Computed values

Formula & Symmetry & System & Method & Density of states within about 0.2 eV of the Fermi level [states/eV per atom] \\
\hline
monoclinic Y3Cu4Si2 (110) surface & C2/m, monoclinic & 7.6 Å slab & MS1 & 0.604 \\